First-principles data

| formula | symmetry | system | theory | result |
|---|---|---|---|---|
| Mg15Sb | P-6m2 | Ag substituting for Mg (site 2 of 5), 1 in 45 | DFT-r2SCAN | substitution energy -0.38 eV |
| In5CN4 | I4/m | - | DFT-PBEsol | cell parameter a 7.396 angstrom; cell length c 4.670 angstrom; ρ_calc 8.348 g/cm^3; average nearest-neighbor distance ⟨dNN⟩ 2.313 angstrom; mean nearest-neighbour (NN) distance of nitrogen for a coordination number of 6 2.337 angstrom |
| Ge2 O6 Zr1 | - | thin (10-11)-oriented layer, thickness: approx. 12 Å, indexing: ordered cell | HSEsol+SOC | IP 8.32 eV |
| AmP (americium monophosphide) | Fm-3m, No. 225 | (001) facet, 14.0 Å slab | DFT-PBEsol | work function Φ 3.72 eV |